[PBEsol] PtNi4Ti4GeSi2 in Pm, #6 (remark: doubtful: it includes the strain energy of another functional's geometry): ΔH_mix relative to Ti2Ni2GeSi (P21/m) and Ti2Ni2PtSi (P21/m) = 17.30 meV/atom